Simulation summary

crystal	space group	theory	result
Pt₇Pd₂Ba₃	R3̄m	r²SCAN	worst-axis resistivity scaling figure of merit ρ0 × λ 92.3 ×10⁻¹⁶ Ω m²
NiTi₂Si₂	C2/m	r²SCAN	worst-axis resistivity scaling figure of merit ρ0 × λ 24.3 ×10⁻¹⁶ Ω m²
Sr2Ag3ZnAl4	P-4m2	r²SCAN	worst-axis resistivity scaling figure of merit ρ0 × λ 18.3 ×10⁻¹⁶ Ω m²
ZnPtNi₂	I4̄m2	r²SCAN	worst-axis resistivity scaling figure of merit ρ0 × λ 10.8 ×10⁻¹⁶ Ω m²; current spin polarisation P 65 %